[DD-r2SCAN] α-Al2O3 (R-3c), pair made of a F atom occupying an O lattice site and a F atom occupying an O lattice site, in its lowest form at each charge (remark: not checked against measurements): transition level above valence band (0/-2) = 9.05 eV, pressure coefficient of the transition level's height above the valence band (0/-2) = 14 meV/GPa, pressure coefficient of the transition level's depth below the conduction band (0/-2) = 37 meV/GPa
[ωB97M-V/SMD//B3LYP-D4] first transition state in the aqueous cleavage of the Si-N bond of Si(NH2)3-NHSi(CH3)3 (a cluster model of SiCN) by acid hydrolysis with H3O⁺, 3 further explicit waters, etchant at 1 mol/L, associative path; at this point: Si-O forms: Si-N Wiberg bond order (bond to the leaving group) = 0.80, intrinsic atomic orbital charge on the central Si = 1.72 e, intrinsic atomic orbital charge on the leaving N = -1.18 e, Si-O Wiberg bond order (forming bond) = 0.22
[r²SCAN] zircon (ZrSiO4), As atom occupying an O lattice site: distance from the As atom to its nearest neighbour, Si (charge 0) = 2.11 Å, displacement of the As atom from the lattice site (charge 0) = 0.39 Å, distance from the As atom to its nearest neighbour, Si (charge -1) = 2.08 Å, displacement of the As atom from the lattice site (charge -1) = 0.67 Å
[LDA] wurtzite Al0.67Sc0.33N with Zn on 8.33% of the cation sites and O on 8.33% of the anion sites, stress-free, one quasi-random Al28Sc16Zn4N44O4 cell (remark: the same calculation in r2SCAN+rVV10 missed its lab check): optical permittivity perpendicular to c = 5.38, optical permittivity along c = 5.72
[HSE06] α-quartz SiO2 (P3221), Mg on Si's site next to interstitial H, net spin 1 μB at charge 0 and 0 μB at charge -1: transition level above valence band (0/-1) = 1.94 eV, transition level below conduction band (0/-1) = 5.89 eV
[r²SCAN] a-In2O3, O atom (neighbours In at 2.09 Å (which has 5 O), In at 2.12 Å (6 O), In at 2.17 Å (6 O), In at 2.30 Å (5 O); 2.61 Å from the defect) at interstitial H (charge -1; as H on metal; nearest metals In at 1.9 Å, In at 2.0 Å, In at 2.9 Å, In at 3.1 Å and In at 3.1 Å) (remark: such values missed their lab check; a learned potential made the glass; usually not the lowest form at this charge): quadrupole coupling C_Q of ¹⁷O = -3.49 MHz, field-gradient asymmetry η = 0.73
[ωB97M-V/SMD//B3LYP-D4] cleavage of the Ga–Sb bond by HCl in water for the GaCl2(H2O)-SbH2 cluster model of GaSb, 3 further explicit waters, etchant at 1 mol/L, its parts already together, a path on which the metal first binds the new group (remark: this method missed its lab check; the metal has fewer neighbors than in many solids, so may react far more easily than its film; the metal may hold too few waters; ωB97M-V's barriers on metals are below measured ones): Gibbs energy barrier at 25 °C (largest rise from the reactants or any minimum reached first) = 70.4 kJ/mol, log10 of the Eyring rate per bond in s⁻¹ (25 °C, 1 mol/L of preassociated etchant) = 0.5
[scalar-relativistic MP2] isolated Kr⁰–Ag⁰ atom pair, lowest electronic state found, relative to the separate atoms (remark: not checked against measurements): interaction energy (1.8 Å apart) = 6.688 eV, interaction energy (2 Å apart) = 3.002 eV, interaction energy (2.2 Å apart) = 1.395 eV, interaction energy (2.4 Å apart) = 0.674 eV, interaction energy (2.6 Å apart) = 0.334 eV, interaction energy (2.8 Å apart) = 0.165 eV
[rev-vdW-DF2//r2SCAN+rVV10] H2O adsorbed on GaN(0001), with OH on three in four of the top Ga atoms and H2O on the rest, coverage 0.95 per nm², intact (remark: not checked against measurements; the slab has an unscreened polarization field; the surface is metastable, as it has a lower form; a bond of the surface opens): adsorption energy (negative if bound) = -0.75 eV
[CCSD(T)//PBE0-D3(BJ)] gas-phase reaction PH3 → PH2 + H: bond dissociation enthalpy at 298 K = 342.1 kJ/mol
[GGA-PBEsol] hexagonal NbRh3 (P63/mmc), r2SCAN structure: ballistic conductance per area (across the (0001) plane) = 0.806 ×10¹⁵ S/m², ballistic conductance per area (across the (10-10) plane) = 0.735 ×10¹⁵ S/m², ballistic conductance per area (across the (11-20) plane) = 0.730 ×10¹⁵ S/m², ballistic conductance per area (across the (10-11) plane) = 0.857 ×10¹⁵ S/m²
[B2GP-PLYP-D3(BJ)//ωB97X-D3(BJ)] gaseous InF3(PMe3), name: trifluoro(trimethylphosphine)indium (remark: not checked against measurements): vertical ionization energy = 10.61 eV, adiabatic ionization energy (the cation is in loosely held pieces) = 9.01 eV, adiabatic electron affinity = 0.98 eV, anion vertical detachment energy = 2.53 eV
[r²SCAN] zinc-blende BP (F-43m), Al on B's site: distance from the Al atom to its nearest neighbour, P (charge 0) = 2.17 Å, displacement of the Al atom from the lattice site (charge 0) = 0.01 Å
[harmonic transition-state theory on r2SCAN+rVV10//rev-vdW-DF2] OH_ads → H_ads + O_ads on O-precovered Rh(111), with 9.9 × 10^14 O atoms/cm² already on the surface, 1.01 nm² cell (remark: the same calculation in rev-vdW-DF2 missed its lab check on clean surfaces' barriers; the layer rearranges into a higher form than its reference, and a lower one may exist; the search may have missed a lower arrangement of the layer; the slab's lower magnetic state isn't used): log10 of the forward rate constant in s⁻¹ (200 °C) = -0.3, log10 of the forward rate constant in s⁻¹ (300 °C) = 2.1, log10 of the forward rate constant in s⁻¹ (400 °C) = 3.7
[PBE0-D3(BJ)] gas-phase reaction Sb(NiPr2)3 → SbH(NiPr2)2 + iPrN=CMe2: magnitude of the transition state's imaginary frequency = 821 cm-1, C-H distance in the transition state (breaking bond) = 1.448 Å, Sb-N distance in the transition state (breaking bond) = 2.469 Å, Sb-H distance in the transition state (forming bond) = 1.902 Å
[a collision-limit estimate on CCSD(T)//PBE0-D3(BJ)] gas-phase reaction TiCl2(NH2)2 → TiCl2(NH2) + NH2 (remark: not checked against measurements): log10 of an upper bound on the high-pressure rate constant in s⁻¹ (200 °C) = -19.6, log10 of an upper bound on the high-pressure rate constant in s⁻¹ (300 °C) = -13.1, log10 of an upper bound on the high-pressure rate constant in s⁻¹ (400 °C) = -8.5